First-principles data

With DFT (r2SCAN), we obtain for WMoPtNi in Pmmm an electron-phonon interaction constant lambda of 0.526 and an electronic mean free path ℓ at 300 K of 5.159 nm.
Calculations on VNbB4 in No. 51 (2/2 SL) with DFT (PBEsol) yield an electron-phonon interaction constant lambda of 0.547 and an electronic mean free path ℓ at 300 K of 6.012 nm.